{"compound": "formation of H₂O and InCl₂(OAsH₂)(H₂O) from H₂O₂ and InCl₂(AsH₂)(H₂O) in aqueous solution", "system": "undissociated molecules at 1 mol/L in pure water, no explicit solvent", "method": "PBE0-D3(BJ)/SMD//B3LYP-D4", "remark": "checked against only a few measurements", "Δ_rG(25 °C) [kJ mol⁻¹]": -241.0}
{"compound": "Si(OH)(NH₂)₂(NHSiH₃) + H₃PO₄ → SiH₃(NH₂) + Si(OH)(NH₂)₂(OP(O)(OH)₂) in aqueous solution", "system": "undissociated molecules at 1 mol/L in pure water, no explicit solvent", "method": "ωB97M-V/SMD//B3LYP-D4", "remark": "checked against only a few measurements", "Δ_rG(25 °C) [kJ mol⁻¹]": -62.8, "electronic reaction energy ΔE [kJ mol⁻¹]": -71.7}
{"compound": "the aqueous reaction HF + Si(OH)3(NHSiF3) → SiF3(NH2) + SiF(OH)3", "system": "undissociated molecules at 1 mol/L in pure water, no explicit solvent", "method": "r2SCAN-D4/SMD//B3LYP-D4", "remark": "checked against only a few measurements; the continuum hydrates HF too weakly", "Δ_rG(25 °C) [kJ mol⁻¹]": -83.1}
{"compound": "formation of H₂O and Ge(GeH₃)₃(OSiH₂OH) from H₂O₂ and Ge(GeH₃)₃(SiH₂OH) in aqueous solution", "system": "undissociated molecules at 1 mol/L in pure water, no explicit solvent", "method": "ωB97M-V/C-PCM//B3LYP-D4", "remark": "checked against only a few measurements", "Δ_rG(25 °C) [kJ mol⁻¹]": -436.7}
{"compound": "formation of CH₃COOH and GeH(OH)(SiH₃)₂ from CH₃C(O)OOH and GeH₂(SiH₃)₂ in aqueous solution", "system": "undissociated molecules at 1 mol/L in pure water, no explicit solvent", "method": "ωB97M-V/C-PCM//B3LYP-D4", "remark": "checked against only a few measurements", "Δ_rG(25 °C) [kJ mol⁻¹]": -340.7}
{"compound": "aqueous reaction CH3COOH + In(OH)2(PH2)(H2O) → In(OH)2(OC(O)(CH3))(H2O) + PH3", "system": "undissociated molecules at 1 mol/L in pure water, no explicit solvent", "method": "PBE0-D3(BJ)/SMD//B3LYP-D4", "remark": "checked against only a few measurements", "Δ_rG(25 °C) [kJ mol⁻¹]": 7.4}
{"compound": "the aqueous reaction H2O + SiH3Cl → HCl + SiH3(OH)", "system": "undissociated molecules at 1 mol/L in pure water, no explicit solvent", "method": "PBE0-D3(BJ)/SMD//B3LYP-D4", "remark": "checked against only a few measurements", "Δ_rG(25 °C) [kJ mol⁻¹]": 11.2}
{"compound": "formation of SiF(OH)(GeH₃)(SiH₃) and SiH₄ from HF and Si(OH)(GeH₃)(SiH₃)₂ in aqueous solution", "system": "undissociated molecules at 1 mol/L in pure water, no explicit solvent", "method": "PBE0-D3(BJ)/SMD//B3LYP-D4", "remark": "checked against only a few measurements; the continuum hydrates HF too weakly", "Δ_rG(25 °C) [kJ mol⁻¹]": -110.3}
{"compound": "aqueous reaction HF + H4O7Si4 (SMILES O[Si]12O[SiH]3O[SiH](O[SiH](O3)O1)O2) → H5FO7Si4 (SMILES O[SiH]1O[SiH]2O[SiH](O1)O[Si](O)(F)O2)", "system": "undissociated molecules at 1 mol/L in pure water, no explicit solvent", "method": "ωB97M-V/SMD//B3LYP-D4", "remark": "checked against only a few measurements; the continuum hydrates HF too weakly", "Δ_rG(25 °C) [kJ mol⁻¹]": -76.9, "electronic reaction energy ΔE [kJ mol⁻¹]": -108.0}
{"compound": "formation of SiH₃(NH₂) and SiF(NH₂)₃ from HF and Si(NH₂)₃(NHSiH₃) in aqueous solution", "system": "undissociated molecules at 1 mol/L in pure water, no explicit solvent", "method": "ωB97M-V/C-PCM//B3LYP-D4", "remark": "checked against only a few measurements", "Δ_rG(25 °C) [kJ mol⁻¹]": -86.6}
{"compound": "reaction H₃PO₄ + Sn(OH)₃(OSi(OH)₃) → Sn(OH)₃(OP(O)(OH)₂) + Si(OH)₄ in aqueous solution", "system": "undissociated molecules at 1 mol/L in pure water, no explicit solvent", "method": "ωB97M-V/SMD//B3LYP-D4", "remark": "checked against only a few measurements", "Δ_rG(25 °C) [kJ mol⁻¹]": -9.9, "electronic reaction energy ΔE [kJ mol⁻¹]": -7.8}
{"compound": "reaction between HCl and Y(OH)₂(OYF(OH)(H₂O))(H₂O) in water yielding YFCl(OH)(H₂O) and Y(OH)₃(H₂O)", "system": "undissociated molecules at 1 mol/L in pure water, no explicit solvent", "method": "DLPNO-CCSD(T)/CBS//B3LYP-D4 plus ωB97M-V/SMD solvation", "remark": "checked against only a few measurements", "Δ_rG(25 °C) [kJ mol⁻¹]": -38.6}